First-principles data

When a Si atom (bonded to 3 O at 1.62 to 1.66 Å and 1 Si at 2.35 Å; 1.6 Å from the defect's centre; 3.1 Å into the amorphous SiO2 from the interface) at an O vacancy (charge 0; 1.8 Å into the amorphous SiO2 from the interface) in a stack of amorphous SiO2 on monolayer MoS2 is calculated with HSE06 ΔSCF on HSE06+D3(BJ) geometries (remark: atoms' shifts narrowly missed their lab check; one small model of the interface; the frozen core made Si's shifts 12% too large in test molecules), the core-level Si 2p binding-energy shift (relative to the same atom without the defect) is -0.82 eV. We ran harmonic transition-state theory on RPBE//rev-vdW-DF2 on H elimination from AlH₃(N(CH₃)₃)* on Mo(110) precovered by 5.3 I/nm², yielding AlH₂(N(CH₃)₃)* + H* (A = 1.12 nm²) (remark: may be too fast, as any rise to the separated fragments isn't counted) and found that its log10 of the reaction probability per collision from the gas (300 °C, if the layer doesn't block it) is 0.0. We ran RPBE ΔSCF on r2SCAN+rVV10 geometries on a surface Si atom (bonded to 4 Co and 3 Si, and to Hf of the adsorbate; 1.5 Å below the adsorbate-free surface's top heavy atom) beside reacted HfI4 (split into HfI3 (on Co and Si) and I (on Co and Si)) on clean Si-Co-Si trilayer-terminated CoSi₂(111) (adsorbed at a surface density of 0.91 × 10¹⁴ per cm²) (remark: its lab check passed, but had no case like this; other products may be lower) and found that its core-level Si 2p3/2 binding energy (from the Fermi level, calibrated to one measured line) is 99.42 eV and its core-level Si 2p3/2 binding-energy shift (relative to the substrate's own line) is -0.08 eV. We ran HSE06 on Ga on Al's site next to a vacancy of N in wurtzite AlN (P63mc) (charge 0, spin 1/2, about C1 symmetry, nucleus: N with 4 Al at 1.88 to 1.90 Å, 4.79 Å from the atom with the most spin) and found that its isotropic ¹⁴N hyperfine coupling a is 16.9 MHz, its axial ¹⁴N hyperfine coupling b (A∥ = a + 2b) is 1.75 MHz, its quadrupole coupling eQVzz/h of ¹⁴N is -0.12 MHz, its field-gradient asymmetry η is 0.15, its net spin on the atom (in its Voronoi cell) is 0.042 electrons and its net s spin on the atom (in its PAW sphere) is 0.006 electrons. When HfO₂ + 12.5 at.% Al (cation basis), orthorhombic Pbca, antipolar, with 3.12% of O sites empty to balance the dopant charge (epitaxially strained to the (111) plane of the polar phase at +2% biaxial strain, in its own lowest-energy orientation, single Hf₂₈Al₄O₆₂ SQS) is calculated with PBEsol (remark: not checked against measurements), the shortest edge of the pseudocubic cell is 4.996 Å, the middle edge of the pseudocubic cell is 5.081 Å and the longest edge of the pseudocubic cell is 5.219 Å. We ran HISS on the O-decorated V_N near the interface between HfO₂ and GaN(0001) (distance from interface 1 1.5 Å, within GaN, (0001) Ga-face in contact with HfO₂) (remark: one site in one model; its depth differs with its charge; the same calculation in HSE06 missed its lab check) and found that its transition level above valence band of GaN (+1/-1) is 3.59 eV. We ran ωB97M-V/SMD//B3LYP-D4 on the Si-Si bond-cleavage reaction of SiH(OH)-SiH₂ in the ring SiH(OH)(SiH₂)₅ with HF₂⁻ in aqueous medium (a-Si cluster model) (associative pathway, 3 additional explicit waters, etchant concentration 1 mol/L) (remark: this method missed its lab check; the change with temperature is unreliable) and found that its Gibbs energy barrier at 80 °C (largest rise from the reactants or any minimum reached first) is 62.0 kJ/mol and its log10 of the Eyring rate per bond in s⁻¹ (80 °C, 1 mol/L of etchant) is 3.7. When the reaction Zr(tfac)2* + 2 F* → Zr vacancy + ZrF2(tfac)2(g) (tfac = trifluoroacetylacetonate) at a top Zr atom (originally bonded to 6 F; already out on the surface, 6.4 Å from its lattice site) on F-terminated m-ZrO₂(-111) (18.0 F nm⁻²) (reconstructed surface, 1.33 nm² cell) is calculated with RPBE//r2SCAN+rVV10 (remark: not checked against measurements; crowded by its periodic images; the surface has many rebuilt forms, and lower ones may exist; the surface is metastable, as it has a lower form), the desorption energy of the etch product is 0.32 eV. When a vanadium atom occupying an Al lattice site in ordered In₀.₇₅Al₀.₂₅As (P-43m) (alloy with ordered site occupancies, growth conditions best suited to forming the defect, μ_V − μ_V(elemental) = -1.36 eV, μ_Al − μ_Al(elemental) = -1.22 eV) is calculated with r2SCAN+rVV10 with HSE06 band edges (remark: not checked against measurements), the formation energy with Fermi level at valence band top (charge +1) is 1.13 eV, the formation energy with Fermi level at valence band top (charge 0) is 1.15 eV, the formation energy with Fermi level at valence band top (charge -1) is 2.49 eV and the formation energy with Fermi level in mid gap is 1.15 eV. We ran HSE06 on Nᵢ–Sc_Ga in gallium(III) nitride (lowest-energy configuration for each charge state) (remark: not checked against measurements) and found that its relaxation volume (charge -1, Fermi level at the valence band top) is 16.4 Å³, its relaxation volume (charge -1, Fermi level at the conduction band bottom) is 10.3 Å³, its slope of the formation energy with tensile biaxial strain in the (001) plane (charge -1, Fermi level at the valence band top) is -390 meV/%, its slope of the formation energy with tensile strain under uniaxial stress along [100] (charge -1, Fermi level at the valence band top, minimum over orientations) is -202 meV/% and its slope of the formation energy with tensile strain under uniaxial stress along [100] (charge -1, Fermi level at the valence band top, maximum over orientations) is -77 meV/%. When a C atom (in C4F2; bonded to C, and to 4 Ta of the surface) of reacted hexafluorobutadiene (split into 4 × F (on Ta) and C4F2 (on Ta)) on Ta(110) (clean surface) (adsorbed at a surface density of 0.81 × 10¹⁴ per cm²) is calculated with r2SCAN ΔSCF on r2SCAN+rVV10 geometries (remark: not checked against measurements; other products may be lower), the core-level C 1s binding-energy shift (relative to C bonded to 2 F and C in gaseous C4F6, after adding the adsorbate-free surface's work function) is -8.20 eV, the initial-state part of the C 1s shift (relative to C bonded to 2 F and C in gaseous C4F6, after adding the adsorbate-free surface's work function) is -4.28 eV and the final-state (screening) part of the C 1s shift (relative to C bonded to 2 F and C in gaseous C4F6, after adding the adsorbate-free surface's work function) is -3.92 eV. When the Cuᵢ defect in alpha-quartz germanium oxide (P3₁21) is calculated with DD-RSH-CAM (remark: a lower state may be missing; less sure for a partly filled d or f shell; the host's gap may be too wide; this method missed its lab check), the transition level below conduction band (+1/0) is 0.28 eV. We ran harmonic transition-state theory on r2SCAN+rVV10//rev-vdW-DF2 on the reaction MoCl5* → MoCl4* + Cl* on Si-terminated tetragonal MoSi2(112) precovered with 5.6 I per nm² (1.24 nm² cell) (remark: the same calculation in rev-vdW-DF2 missed its lab check on clean surfaces' barriers; the surface itself rearranges; the layer rearranges into a higher form than its reference, and a lower one may exist; the search may have missed a lower arrangement of the layer) and found that its log10 of the forward rate constant in s⁻¹ (200 °C) is 10.5, its log10 of the forward rate constant in s⁻¹ (300 °C) is 10.9, its log10 of the forward rate constant in s⁻¹ (400 °C) is 11.2 and its log10 of the backward rate constant in s⁻¹ (300 °C, per site at unit coverages) is 11.7. We ran optB86b-vdW on r2SCAN geometries on Cr diffusion via vacancies in RuTi intermetallic (Pm-3m) (Ru-site species + V_Ru pair, chemical-potential range cut off by elemental precipitation or spontaneous vacancies, stability against other compounds not imposed) (remark: the same calculation in r2SCAN missed its lab check; an upper bound; diffusion in real samples may be far faster) and found that its activation energy of diffusion with equilibrium vacancies (Ru-rich) is 6.80 eV and its activation energy of diffusion with equilibrium vacancies (Ti-rich) is 5.28 eV. When a C atom (bonded to 3 H and Pt; C-Pt 2.12 Å) of intact adsorbed Pt(MeCp)Me3 on clean, distorted cubic TaN(100) surface (adsorbed at a surface density of 0.65 × 10¹⁴ per cm²) is calculated with r2SCAN ΔSCF on r2SCAN+rVV10 geometries (remark: its lab check passed, but had no case like this; the thin slab distorts; the surface is metastable, as it has a lower form; partly dissociated, with a bond stretched by over 18%; the slab is probably too thin, so it may be 0.4 eV off), the core-level C 1s binding energy (from the Fermi level, calibrated to one measured line) is 283.89 eV. When Ir diffusion via vacancies in rhodium aluminide (Pm-3m) (from Ir_Al plus V_Al, ground-state pair has Ir moved to the Rh sublattice, rich-limit chemical potentials from the elements or vanishing vacancy formation energy, competing compounds neglected) is calculated with r²SCAN (remark: this method missed its lab check; an upper bound; diffusion in real samples may be far faster), the activation energy of diffusion with equilibrium vacancies (Rh-rich) is 2.07 eV and the activation energy of diffusion with equilibrium vacancies (Al-rich) is 3.86 eV.